First-principles data

At the DFT-LDA level, the (100) surface of In₂Sb₄SnZn (space group I4̄2m, #121) (film 9.6 angstroms in thickness) (remark: doubtful: it includes the strain energy of another functional's geometry) shows a specific surface energy of 0.82 J m⁻².

At the PET-OMat-S (machine-learned potential) level, the (010) surface of In₂PdPt₂SnY₃ (space group Amm2, #38) (film 6.6 angstroms in thickness) shows a specific surface energy of 1.25 J m⁻².

According to hybrid DFT (HSE06), the (100) surface of Al₃As₂P (space group Cmc2₁, #36) (film 11.9 angstroms in thickness) has a specific surface energy of 0.76 J m⁻².

At the hybrid DFT (HSE06) level, the (10-10) surface of IrRh2NiAl4 (space group R-3m) (3.6 Å film) (remark: doubtful: it includes the strain energy of another functional's geometry) shows a specific surface energy of 2.25 J m⁻².

At the rev-vdW-DF2 level, the (110) surface of CaRuY₂ (space group P4/mmm, #123) (film 12.0 angstroms in thickness) (remark: doubtful: it includes the strain energy of another functional's geometry) shows a specific surface energy of 1.01 J m⁻².

At the vdW-DF-cx level, the (101) surface of Cu₄RhZn₅ (space group P4/mmm, #123) (film 11.6 angstroms in thickness) (remark: doubtful: it includes the strain energy of another functional's geometry) shows a specific surface energy of 2.24 J m⁻².

At the DFT-LDA level, the (010) surface of UAs2 (space group Pnma) (7.6 Å film) (remark: doubtful: it includes the strain energy of another functional's geometry) shows a specific surface energy of 1.39 J m⁻².

At the DFT (PBEsol) level, the (001) surface of As₂NbRh (space group Pnma, #62) (film 12.7 angstroms in thickness) shows a specific surface energy of 2.13 J m⁻².

At the HISS+SOC level, the (100) surface of Ag2Sn (space group I4/mmm) (5.5 Å film) (remark: doubtful: it includes the strain energy of another functional's geometry) shows a specific surface energy of 0.63 J m⁻².

At the DFT (PBEsol) level, the (100) surface of CdPb₄S₃Se₂ (space group I4mm, #107) (film 4.2 angstroms in thickness) shows a specific surface energy of 0.25 J m⁻².

At the DFT (r2SCAN) level, the (101̄1) surface of hexagonal lanthanum(III) oxide (space group P3̄m1, #164) (film 5.9 angstroms in thickness) shows a specific surface energy of 1.02 J m⁻².

According to optB86b-vdW, the (100) surface of niobium oxide arsenate (space group P4/n, #85) (film 6.6 angstroms in thickness) (remark: doubtful: it includes the strain energy of another functional's geometry) has a specific surface energy of 1.04 J m⁻².

At the SevenNet-l3i5 (machine-learned potential) level, the (112̄0) surface of Co₃Zn (space group R3̄m, #166) (film 3.8 angstroms in thickness) shows a specific surface energy of 2.05 J m⁻².

According to optB88-vdW, the (100) surface of Sr2NiH5 (space group I4mm) (5.2 Å film) (remark: doubtful: it includes the strain energy of another functional's geometry) has a specific surface energy of 0.91 J m⁻².

According to DFT (PBEsol), the (010) surface of N₂ScTi₂ (space group Immm, #71) (film 4.1 angstroms in thickness) has a specific surface energy of 1.96 J m⁻².

At the AM05 level, the (110) surface of Al₂AuSc₃ (space group P4/mmm, #123) (film 9.6 angstroms in thickness) (remark: doubtful: it includes the strain energy of another functional's geometry) shows a specific surface energy of 1.49 J m⁻².

According to r2SCAN+SOC, the (0001) surface of Ag₂Au₂Mg₃ (space group R3̄m, #166) (film 6.7 angstroms in thickness) (remark: doubtful: it includes the strain energy of another functional's geometry) has a specific surface energy of 0.96 J m⁻².

At the PET-OMat-S (machine-learned potential) level, the (001) surface of Cs₄O₄Ru (space group I4/m, #87) (film 11.8 angstroms in thickness) (remark: not the ground state) shows a specific surface energy of 0.15 J m⁻².

At the TM level, the (001) surface of AsSU (space group P4/nmm, #129) (film 7.9 angstroms in thickness) (remark: doubtful: it includes the strain energy of another functional's geometry) shows a specific surface energy of 0.67 J m⁻².

According to DFT (PBEsol), the (101̄1) surface of Sn₄Ti₆Y (space group R3̄m, #166) (film 4.8 angstroms in thickness) has a specific surface energy of 1.62 J m⁻².

According to DFT (r2SCAN), the (100) surface of InTeZr (space group I4/mmm, #139) (film 8.0 angstroms in thickness) has a specific surface energy of 0.97 J m⁻².

At the hybrid DFT (HSE06) level, the (101) surface of Fe₄Hf₅Pd (space group P4/mmm, #123) (film 12.1 angstroms in thickness) (remark: doubtful: it includes the strain energy of another functional's geometry) shows a specific surface energy of 2.82 J m⁻².

According to PET-OMAD-S (machine-learned potential), the (11-20) surface of BaHfAu2Ga2 (space group P-6m2) (6.7 Å film) has a specific surface energy of 1.14 J m⁻².

According to DFT (r2SCAN), the (010) surface of AlGaS₂Se (space group Cm, #8) (film 11.2 angstroms in thickness) has a specific surface energy of 0.41 J m⁻².